{"formula": "PuBr2Cl6", "sg": "C2/c", "xc": "r2SCAN+rVV10 shifted to the HSE06 gap", "refractive index at 589 nm (along a)": 1.86, "refractive index at 589 nm (along b)": 2.21, "refractive index at 589 nm (perpendicular to the ab plane)": 2.42}